First-principles data

a polar o-phase (Pca21) HfO2 (101) film with 8 layers of metal ions and vacuum on both sides (polar axis c, with 1 × (3 O replaced by 2 N) on each face per 36 Å² cell, faces named by its polarization as cut) was studied in r2SCAN+rVV10 (remark: not checked against measurements; the film left that phase as it relaxed, and what it became depends on the search), where its mean bond length of oxygen with 3 cation neighbours on the positively polarised face equals 2.13 Å and its mean QTAIM charge of O with 3 nearest-neighbour cations at the polarisation's positive face equals -1.33 e.
a free-standing (111) slab of monoclinic (P21/c) Hf0.5Zr0.5O2 with 2 cation layers (Hf and Zr in alternate planes, with 4 × (O replaced by 2 F) on each face per 49 Å² cell) was studied in r2SCAN+rVV10 (remark: not checked against measurements; it may have no barrier to the lower form; only metastable), where its mean M–(μ_3-O) bond distance on the face with the lower vacuum energy level equals 2.08 Å, its average QTAIM atomic charge of O coordinated to 3 cations at the surface with the lower vacuum level equals -1.29 e, its mean M–(μ_4-O) bond distance on the face with the lower vacuum energy level equals 2.22 Å and its average QTAIM atomic charge of O coordinated to 4 cations at the surface with the lower vacuum level equals -1.34 e.
a polar o-phase (Pca21) ZrO2 (011) film with 8 layers of metal ions and vacuum on both sides (polar axis c, bare, faces named by its polarization as cut) was studied in r2SCAN+rVV10 (remark: not checked against measurements; the film left that phase as it relaxed, and what it became depends on the search), where its mean bond length of oxygen with 3 cation neighbours on the positively polarised face equals 2.16 Å and its mean QTAIM charge of O with 3 nearest-neighbour cations at the polarisation's positive face equals -1.32 e.